Relaxed structures from a DFT study of an As vacancy near the interface of Al2O3 on In0.5Ga0.5As(110)

They can include metastable forms and reference structures, such as a clean host or a free molecule. Learned potentials proposed many of the starting structures, and made any amorphous part.

A periodic cell (Al120As107Ga60H8In48O180, charge -1), relaxed in HSE06:
523
Lattice="11.849 12.4576 0 -11.849 12.4576 0 0.4713 -0.3127 30.4117" pbc="T T T"
As 1.639 4.153 0.151
As -4.497 8.281 0.195
As 1.618 8.255 0.208
As 7.365 8.278 0.191
As 1.648 16.599 0.171
As 1.642 20.708 0.202
As -10.231 12.446 0.332
As 1.632 12.452 0.329
As -4.03 16.622 0.425
As 7.808 16.613 0.445
Ga 3.09 6.215 0.499
Ga 3.1 18.658 0.51
Ga -2.958 6.473 0.669
Ga -2.907 10.045 0.736
Ga 8.953 10.04 0.731
Ga -2.776 14.384 0.656
Ga 9.073 14.38 0.66
Ga -2.939 18.929 0.66
As 7.75 12.292 0.84
Ga -9.116 10.315 0.864
Ga 2.727 10.313 0.861
As -4.099 12.299 0.86
Ga -9.102 14.567 0.855
Ga 2.752 14.567 0.903
H -3.278 12.315 2.136
H 8.571 12.305 2.116
In 0.214 4.154 2.361
In 0.227 16.599 2.381
In -5.789 8.225 2.49
In 0.264 8.237 2.458
In 6.077 8.234 2.488
In -11.681 12.374 2.526
In 0.162 12.369 2.51
In -5.741 16.649 2.481
In 6.114 16.629 2.519
In 0.292 20.698 2.452
As -1.357 2.047 2.642
As -1.422 6.217 2.57
As 4.436 6.198 2.59
As 4.407 10.268 2.646
As -1.358 14.501 2.638
As -7.382 14.59 2.58
As 4.44 18.633 2.605
As -1.391 18.681 2.552
As -7.439 10.272 2.651
As -1.41 10.256 2.663
In -6.005 12.412 2.738
In 5.849 12.403 2.717
As 4.46 14.579 2.651
As -1.391 22.713 2.652
As 1.682 4.134 4.568
As 1.701 8.237 4.649
As -4.236 8.251 4.617
As 7.648 8.268 4.608
As -10.12 12.407 4.648
As 1.703 12.398 4.648
Ga -8.791 14.525 4.641
As -4.161 16.587 4.564
As 1.675 16.572 4.607
As 7.659 16.56 4.637
Ga -2.798 18.664 4.623
As 1.736 20.683 4.642
Ga -2.83 6.194 4.651
Ga 3.113 6.174 4.673
Ga -8.772 10.312 4.747
Ga -2.875 10.33 4.685
Ga 3.053 10.31 4.73
Ga 9.03 10.337 4.692
As -4.267 12.412 4.721
As 7.605 12.405 4.689
Ga -2.85 14.476 4.66
Ga 3.05 14.507 4.718
Ga 9.012 14.473 4.672
Ga 3.115 18.608 4.682
As -7.369 14.511 6.64
In -5.751 16.562 6.637
As -1.468 2.006 6.745
In 0.111 4.095 6.671
As -1.493 6.17 6.732
As 4.451 6.155 6.731
In -5.817 8.241 6.727
In 6.04 8.228 6.693
In 0.04 8.287 6.691
In 0.083 12.397 6.715
In 0.077 16.532 6.696
In 6.051 16.542 6.725
As -1.494 18.624 6.722
As 4.45 18.611 6.749
In 0.104 20.702 6.694
As -1.42 22.836 6.745
As -7.389 10.337 6.788
As 4.453 10.317 6.76
As -1.574 10.368 6.78
In 6.037 12.402 6.793
In -11.616 12.462 6.806
As -1.528 14.455 6.752
As 4.433 14.476 6.774
In -5.793 12.429 6.874
As 1.654 8.266 8.746
As 1.695 4.105 8.762
Ga -2.848 6.146 8.823
Ga 3.015 6.195 8.767
As -4.224 8.237 8.811
As 7.639 8.226 8.77
Ga 3.047 10.313 8.807
Ga 9.014 10.306 8.781
As 1.669 12.384 8.805
Ga -2.951 14.411 8.82
Ga 9.015 14.45 8.831
Ga 3.028 14.466 8.832
As -4.271 16.505 8.786
As 1.66 16.541 8.795
As 7.635 16.52 8.814
Ga -2.894 18.577 8.789
Ga 3.041 18.622 8.788
As 1.693 20.722 8.776
Ga -8.782 10.366 8.854
Ga -3 10.415 8.863
As 7.634 12.379 8.856
As -9.959 12.569 8.883
Ga -8.443 14.737 8.86
As -4.471 12.471 9.123
In -6.312 16.051 10.461
As 4.442 6.016 10.76
In 6.017 8.114 10.83
In 0.069 8.217 10.833
As 4.45 10.229 10.845
As 4.445 18.612 10.818
In 0.071 20.645 10.835
As -1.482 22.76 10.84
In 0.181 -0.093 10.883
As -1.476 1.956 10.91
In 0.176 4 10.907
As -1.46 6.081 10.89
In -5.83 8.262 10.881
As -1.55 10.292 10.858
As -7.403 10.372 10.907
In 5.995 12.348 10.913
In 0.074 12.357 10.895
As -1.553 14.41 10.891
As 4.404 14.425 10.901
In 0.061 16.466 10.885
In 6.004 16.501 10.871
As -1.53 18.552 10.857
In -6.383 12.806 11.383
As -4.535 16.352 12.692
Ga 3.093 6.018 12.81
Ga 8.878 10.274 12.832
Ga -3.068 18.412 12.813
As 1.934 3.813 12.871
Ga -2.902 6.047 12.921
As 1.731 8.129 12.854
As 7.564 8.131 12.931
Ga 3.126 10.207 12.932
Ga -3.019 10.289 12.851
As 1.725 12.272 12.949
Ga -2.995 14.399 12.939
As 1.715 16.454 12.939
Ga 3.073 18.523 12.855
As 1.686 20.574 12.892
As -4.269 8.132 12.975
Ga -8.764 10.17 12.955
As -10.119 12.233 13.001
As 7.521 12.345 13.032
Ga -8.433 14.087 12.981
Ga 3.069 14.368 13.006
Ga 8.957 14.376 12.966
As 7.558 16.451 12.98
As -4.382 12.351 13.068
In -0.036 8.145 14.775
As -1.604 10.207 14.826
In -0.11 20.549 14.786
As -1.617 22.647 14.839
In 0.285 3.936 14.943
As -1.444 5.962 14.915
As 4.348 6.05 14.934
In 11.847 12.22 14.943
In -0.01 12.253 14.907
As -1.44 14.406 14.911
As -1.622 18.422 14.865
As -1.38 1.941 14.953
In 5.983 8.094 15.041
As 4.495 10.237 15.029
In -5.875 16.422 14.961
In 0.124 16.465 15.011
As 4.335 18.523 14.973
In -5.861 8.103 15.076
As -7.362 10.232 15.051
As 4.427 14.362 15.14
In 5.963 16.457 15.09
In 6.179 12.341 15.348
As -7.377 14.326 15.25
In -5.632 12.325 15.427
Ga 2.562 6.302 16.637
Ga -9.117 9.891 16.744
Ga 2.757 9.913 16.747
Ga 2.524 18.751 16.657
Ga -2.872 10.214 16.933
Ga 8.94 10.222 16.929
As -4.017 16.271 16.882
As 7.878 16.269 16.944
Ga -2.821 5.979 16.987
As 1.076 8.168 17.049
As -10.183 12.186 16.983
As 1.654 12.191 16.959
Ga 2.797 14.373 17.012
Ga -2.905 18.443 16.982
Ga -9.029 14.375 17.054
As 1.031 20.605 17.052
As -4.245 8.026 17.175
As 7.559 8.043 17.178
Ga -2.384 14.272 17.185
Ga 9.523 14.251 17.233
As 1.47 4.118 17.302
As 1.427 16.569 17.303
As 7.823 12.398 17.432
As -3.987 12.373 17.493
H -4.885 16.292 18.118
O 3.55 6.635 18.242
H -8.403 9.429 18.208
H 3.488 9.468 18.203
O -1.47 9.941 18.303
H 7.126 16.348 18.255
O 3.521 19.086 18.251
O -1.491 22.427 18.296
O -1.125 2.77 18.441
O -1.178 15.199 18.422
O -1.897 5.512 18.828
O -1.928 17.96 18.808
O -8.445 13.895 18.94
O 3.397 13.906 18.9
Al -0.56 4.373 19.039
Al -0.612 16.798 19.001
O -1.363 12.866 19.086
O 10.475 12.897 19.065
O -6.868 16.547 19.13
O 4.974 16.55 19.114
Al -0.819 11.296 19.218
Al 11.02 11.32 19.212
Al -9.736 12.578 19.327
Al 2.11 12.581 19.308
Al 3.815 5.349 19.386
Al 3.861 7.981 19.362
Al 3.81 17.808 19.396
Al 3.85 20.439 19.358
Al -4.782 8.454 19.624
Al 7.066 8.46 19.628
O -6.589 9.077 19.576
O 5.261 9.081 19.591
O -3.768 9.876 19.692
O 8.079 9.884 19.695
Al -2.087 21.564 19.742
Al -2.086 9.095 19.75
O 0.83 11.156 19.773
O 0.813 23.624 19.791
Al -0.7 1.793 19.95
O -3.062 7.658 19.875
Al -0.711 14.234 19.938
O -3.061 20.123 19.861
Al -7.834 15.177 19.99
Al 4.01 15.175 19.971
O -5.554 11.591 20.092
O 6.301 11.596 20.089
O 2.8 4.133 20.22
Al -2.844 6.022 20.24
O -8.599 11.249 20.218
O 3.257 11.258 20.215
O 2.795 16.586 20.214
Al -2.847 18.485 20.23
O 1.103 1.361 20.272
O 2.3 8.36 20.307
O 1.102 13.816 20.257
O 2.296 20.822 20.315
O 0.724 5.717 20.424
O 4.556 6.62 20.401
Al -6.938 10.612 20.384
Al 4.915 10.622 20.388
O -5.911 14.788 20.442
O 5.931 14.787 20.424
Al -5.616 16.507 20.39
Al 6.229 16.508 20.372
O 0.73 18.191 20.439
O 4.557 19.081 20.397
O -4.498 5.396 20.509
Al 1.943 10.088 20.544
O -4.499 17.855 20.503
Al 1.931 22.547 20.547
O -0.912 3.596 20.708
O -0.55 8.528 20.697
O -0.922 16.051 20.684
O -0.554 21 20.693
O -1.752 10.719 20.779
O 10.091 10.738 20.776
Al -3.725 11.218 20.753
Al 8.125 11.22 20.764
Al -5.521 13.159 20.779
Al 6.331 13.165 20.774
Al 0.818 7.4 20.89
Al 0.816 19.868 20.897
O -3.792 13.004 21.127
O 8.06 13.009 21.124
O -5.11 7.965 21.403
O 6.744 7.965 21.408
Al 1.676 4.643 21.482
Al 1.671 17.103 21.474
Al 5.897 18.839 21.549
Al 5.896 6.385 21.553
O -1.171 13.673 21.699
O 10.679 13.668 21.7
O -8.305 14.631 21.675
O 3.542 14.62 21.657
Al 1.853 1.81 21.791
Al 1.849 14.265 21.777
O -2.004 18.395 21.846
O -2.003 5.934 21.857
O -6.438 17.033 21.876
O 5.403 17.029 21.862
Al -0.632 9.947 21.98
Al -0.638 22.415 21.978
O -6.846 10.195 22.143
O 5.005 10.201 22.145
O -6.616 12.883 22.08
O 5.242 12.885 22.079
Al -1.608 4.208 22.225
O 1.229 9.961 22.16
Al -2.824 13.888 22.24
Al 9.027 13.888 22.243
Al -1.609 16.666 22.208
O 1.223 22.423 22.164
O -4.074 10.506 22.395
O 7.774 10.509 22.402
O 1.141 3.228 22.509
O 1.137 15.683 22.497
Al -5.359 9.262 22.56
Al 6.489 9.264 22.563
O -3.086 15.621 22.606
O 8.765 15.62 22.614
O 2.629 5.458 22.72
O 0.59 7.094 22.714
O 2.623 17.914 22.719
O 0.585 19.568 22.722
Al -1.199 7.164 22.986
O -10.422 12.985 22.964
O 1.424 12.984 22.955
Al -7.028 14.447 22.989
Al 4.817 14.448 22.979
Al -1.204 19.627 22.981
O 5.169 6.643 23.133
Al -0.372 12.893 23.058
Al 11.48 12.896 23.063
O 5.17 19.095 23.129
O -1.4 8.892 23.197
O -1.408 21.356 23.192
Al 4.328 5.063 23.323
O -0.781 11.252 23.296
O 11.064 11.256 23.299
Al -7.075 11.625 23.258
Al 4.775 11.631 23.261
Al 4.322 17.519 23.314
O -0.703 4.398 23.717
Al 1.979 9.686 23.732
O -2.89 12.913 23.718
O 8.958 12.916 23.722
O -0.705 16.857 23.702
Al 1.978 22.141 23.732
O 2.899 20.662 23.849
Al 1.973 6.643 23.911
O 2.898 8.206 23.851
Al -3.876 11.406 23.944
O -5.388 14.451 23.875
O 6.46 14.455 23.874
Al 1.97 19.102 23.908
Al 7.973 11.409 23.951
O -7.556 15.902 24.031
O 4.289 15.9 24.02
O -8.636 10.926 24.143
O 3.212 10.929 24.143
Al -4.234 15.781 24.103
Al 7.614 15.783 24.108
O -5.685 8.736 24.188
O 6.162 8.742 24.192
O -5.572 11.718 24.197
O 6.277 11.725 24.2
O -7.747 13.217 24.163
O 4.097 13.221 24.156
Al 0.481 3.016 24.294
Al 0.477 15.473 24.28
O -0.652 1.579 24.371
Al 4.538 7.673 24.399
O -0.653 14.033 24.367
Al 4.539 20.126 24.396
Al -9.489 13.045 24.487
Al 2.354 13.044 24.479
O -1.713 6.719 24.609
Al -1.115 10.059 24.6
O -4.917 17.227 24.648
O -1.717 19.177 24.603
Al -1.116 22.516 24.6
O 6.931 17.227 24.656
O 2.078 2.264 24.95
O 3.619 6.046 24.904
O 0.711 9.711 24.923
O 2.074 14.722 24.942
O 3.62 18.501 24.9
O 0.71 22.168 24.923
O -2.965 10.304 24.955
O 8.883 10.305 24.958
Al -2.326 13.763 25.226
Al 9.523 13.767 25.23
Al -0.603 17.812 25.242
Al -0.6 5.354 25.254
Al -5.823 13.165 25.263
Al 6.032 13.175 25.26
O -3.014 15.398 25.344
O 0.92 6.417 25.388
O 8.833 15.401 25.352
O 0.919 18.871 25.386
Al -8.141 15.276 25.565
Al 3.706 15.272 25.554
O 0.253 16.318 25.84
O 0.258 3.862 25.853
Al -5.283 8.514 25.905
Al 6.566 8.515 25.908
Al -8.519 11.057 25.982
Al 3.327 11.062 25.983
O -9.783 12.291 26.045
O 2.058 12.291 26.038
O -4.118 12.963 25.958
O 7.733 12.967 25.96
O -4.309 7.02 26.075
Al -2.56 7.046 26.143
O -7.017 8.188 26.118
O 4.832 8.189 26.122
O -4.309 19.479 26.07
Al -2.56 19.503 26.139
O -6.91 11.483 26.307
O 4.937 11.478 26.306
O -6.826 14.284 26.33
O 5.023 14.284 26.326
Al -4.989 17.781 26.28
Al 6.859 17.781 26.288
O -1.064 10.337 26.375
O -1.064 22.792 26.376
Al 3.794 5.637 26.636
Al 3.793 18.091 26.631
O 3.004 4.012 26.73
O 3.004 16.466 26.72
O -1.633 18.124 26.744
O -1.636 5.665 26.751
O 2.531 9.739 26.829
Al 0.664 9.969 26.774
Al -2.853 10.117 26.778
Al 8.997 10.117 26.78
O 2.532 22.194 26.828
Al 0.665 22.425 26.773
O -4.698 9.833 26.914
O 7.151 9.832 26.918
O -1.748 13.897 26.874
O 10.102 13.901 26.879
O 5.384 5.456 27.07
Al 1.192 6.841 27.134
Al -2.854 15.522 27.149
O 5.381 17.915 27.074
Al 1.192 19.293 27.131
Al 8.994 15.525 27.157
Al 1.331 16.145 27.232
Al 1.334 3.692 27.251
O -2.385 8.386 27.269
O -2.386 20.842 27.266
O 2.909 6.989 27.425
O 2.909 19.442 27.422
Al 3.75 8.59 27.507
O -4.11 16.775 27.472
O 7.736 16.775 27.484
Al 3.75 21.043 27.505
O 0.312 8.297 27.582
O 0.314 20.751 27.579
Al -6.078 10.749 27.679
Al 5.769 10.748 27.68
Al -3.919 12.818 27.719
Al 7.93 12.819 27.722
O 0.953 1.999 27.82
Al -10.08 12.802 27.824
Al 1.766 12.802 27.819
O 0.953 14.457 27.814
O 0.753 5.295 27.942
O 0.757 17.743 27.937
O -2.766 11.487 27.969
O 0.508 11.481 27.96
O 9.085 11.488 27.969
O 0.51 23.939 27.957
Al -6.879 13.682 28.074
Al 4.967 13.68 28.071
Al -0.754 1.879 28.246
O 3.402 13.019 28.241
Al -0.755 14.334 28.241
O -1.437 3.529 28.313
Al -0.982 5.231 28.341
O -5.554 12.35 28.288
O 6.294 12.35 28.286
O -8.447 13.029 28.255
O -3.79 14.463 28.271
O 8.059 14.462 28.279
O -1.436 15.984 28.303
Al -0.979 17.685 28.333
O -7.088 9.591 28.465
O 4.76 9.591 28.47
Al -1.179 8.271 28.614
Al -1.177 20.727 28.608
Al -1.12 11.499 28.78
Al 10.732 11.499 28.779
Al -4.884 15.79 28.845
Al 6.961 15.786 28.855
O -6.403 15.043 29.007
O 5.442 15.037 29.009
O -1.338 6.623 29.34
O -1.331 19.078 29.332
O -1.27 9.83 29.482
O -1.149 13.183 29.494
O 10.702 13.183 29.497
O -1.265 22.286 29.477
H 4.628 5.913 29.752
H 4.644 18.349 29.769
